DFT results

## Na2HgMnCl6 (R3)
LDA results
remark: doubtful
electron effective mass m*: 1.06 m_0

## ZrFe2Sn (Fm-3m)
MS-B86bl results
E_f: -0.29 eV per atom

## Rh2O3(II)-type Fe2O3
BEEF-vdW results
calculated E_gap: 0.00 eV
lab value: Fe2O3 (phase not stated): band gap = 2.2 eV (bulk)

## In4Ga2AlP7 (R3m), -0.5% uniaxial strain along [1-100]
GFN1-xTB (tight binding) results
E_strain: 0.186 meV per atom
σ (uniaxial, tension positive): -0.398 GPa

## ordered In0.5Ga1.5Se2Te (Cm, monoclinic)
HSE06 results
calculated Eg (direct): 1.532 eV

## Ta2O5 (C2/m, monoclinic)
mBJ results
median photon energy of the optical transitions: 9.449 eV

## ordered Sn0.5Ge0.5S0.5Se1.5 (P2_1/m, monoclinic)
HSE12 results
calculated Eg (direct): 1.302 eV

## HgCd6S3Se4 (R3m)
PBEsol results
remark: doubtful
electronic DOS in a window of about ±0.4 eV centered on the Fermi energy: 0.310 states/eV per atom

## CrRuAs2 (Pmc2_1, orthorhombic)
v2-sregTM results
electronic DOS in a window of about ±0.2 eV centered on the Fermi energy: 0.558 states/eV per atom
degree of spin polarisation around EF: -24.61 %
highest spin moment of any atom: 2.341 μ_B

## Sn3NbS2Se6 (P2/m, monoclinic), -0.5% uniaxial strain along [001]
r2SCAN+rVV10 results
volume: 24.9 Å³/atom

## HoNiBi (F-43m)
HISS results
calculated E_gap: 0.00 eV

## Fe3GeO4 (I-42m, tetragonal)
r2SCAN+rVV10 results
remark: not the ground state
net magnetization: 1.50 Bohr magnetons per atom